Computed values

amorphous SiO2 with 4.1 OH groups/nm², C atom (in a molecule with no bond to the surface; bonded to 2 H, N and C; one of 4 alike) of intact adsorbed Zr(NEtMe)4, coverage 0.69 per nm² / r²SCAN+rVV10 (remark: one small patch, and a learned potential made the glass; the surface is metastable, as it has a lower form; at best metastable, as a reacted form is lower) / C–H bond length: 1.10 Å / C–N bond length: 1.47 Å / C–C bond length: 1.52 Å / z − z(top heavy atom of the adsorbate-free surface): 0.0 Å